Calculated properties

Crystal & Case & Functional & Remark & Result \\
\hline
wurtzite AlN with 8.33% Mg and 8.33% Sn on the cation sublattice & cell relaxed to zero stress, single Al$_{40}$Mg$_4$Sn$_4$N$_{48}$ SQS, all units switched together via the layered hexagonal phase & r2SCAN+rVV10 & not checked against measurements & barrier height for polarization switching 216.4 meV per formula unit; energy difference between the reversed and initial states at fixed dopant positions 1.5 meV per formula unit; spontaneous polarization P$_s$ (half the switched charge along c) 129.9 μC cm⁻² \\
wurtzite-type Al$_{0.75}$Y$_{0.25}$N(0001) capacitor with N-terminated HfN(111) electrodes at zero bias & t$_{FE}$ = 8 cation layers, ordered alloy (minority-cation zigzag chains), B1-HfN strained to match the FE, single domain, abrupt electrode/FE interfaces & r2SCAN+rVV10 & not checked against measurements & second in-plane principal strain ε$_2$ of the electrode lattice-matched to the film (tension positive) 0.8 %; maximum in-plane principal strain applied to the electrode to match the film (positive for tension) 4.8 % \\